Crystal, Symmetry, System, Theory, Remark, Result, experiment
Sr₂PbSnO (strontium lead tin oxide), P4/mmm, -, SevenNet-l3i5 (machine-learned potential), doubtful: the cell and its end members may not have kept one structure, energy relative to the composition-weighted average of Sr₃SnO and Pb₃SnO in their Pm3̄m forms -88.84 meV atom⁻¹, -
KLaO₂ (potassium lanthanum oxide), P6₃/mmc, "Ca at the K position, substituted fraction x = 1/8", r2SCAN, -, substitution energy E_sub 0.51 eV, -
NaSc₂NbN₄ (sodium scandium niobium nitride), Fmm2, -, MACE-MPA-0 (machine-learned potential), -, cell volume per atom 11.7 Å3/atom, -
TaRu3, P63/mmc, "neutral Ru vacancy, 24-atom cell, Ru-rich", TM, doubtful: it includes the strain energy of another functional's geometry, defect formation enthalpy ΔHf 2.61 eV, -
Y-Pt-Ga compound Y₂PtGa₂, C2/m, "(010) facet, d_slab = 8.5 Å", LDA, "doubtful: the cells may differ in a second way, such as a distortion that only some of them made, so their differences needn't come from the stated change", WF 3.58 eV, -
ordered Sr₀.₈Ca₀.₂O, I4/m, "(001) facet, d_slab = 10.1 Å", HSE06, -, theoretical smallest valence-to-conduction band gap at the same k-point 3.601 eV, -
Ba2 O1 P1 Sb1 Zn2, P1, -, PBEsol, doubtful: it relaxed to a cell whose proportions differ from the given one's by over 8%, cell volume per atom 23.0 Å3/atom, -
Ba1 Ge1 P1 Rh2, -, "thin film exposing the (100) face, roughly 8 Å in thickness, outermost Rh sites occupied by Ir", PBEsol, -, mean nearest-neighbour (NN) spacing 2.510 Å; z_max − z_min of the atomic positions 6.759 Å; substituent–host NN distance in the slab 2.261 Å, -
TiNbGaC (titanium niobium gallium carbide), P6̄m2, "neutral Ti on the Nb site, supercell of 32 atoms", PBEsol, -, DOS within ~0.4 eV of EF 0.329 states/eV per atom, -
ordered In₀.₆Ga₀.₄P, Cm, -, GFN1-xTB (tight binding), -, cell volume per atom 24.6 Å3/atom, -
SrPd₂Sb₂ (strontium palladium antimonide), P4/nmm, "(100) facet, d_slab = 9.3 Å", r²SCAN+SOC, -, theoretical band-gap energy 0.00 eV, "bulk SrPd2Sb2 (CaBe2Ge2 type, P4/nmm): band gap 0 eV (a metal, no gap)"
BaMgAu2Ga, I-4m2, -, BEEF-vdW, -, DOS within ~0.2 eV of EF 0.511 states/eV per atom, -